Calculated properties

Formula	Symmetry	Functional	net spin moment [Bohr magnetons per atom]
Bi4CaO9	P2/c, monoclinic	r2SCAN meta-GGA	0.00